Computed values

RPBE predicts that ordered HfSe1.25Te0.75 in Cm, monoclinic (Cm site ordering, fraction of unlike pairs = 50%) (remark: doubtful: it includes the strain energy of another functional's geometry) has an energy relative to the Cm ordering with 33% unlike pairs of -3.291 meV/atom.
GFN1-xTB (tight binding) gives ordered Ga0.75Al0.25N in Cm, monoclinic (Cm site ordering, fraction of unlike pairs = 29%) an energy relative to the Cm ordering with 33% unlike pairs of 3.369 meV/atom.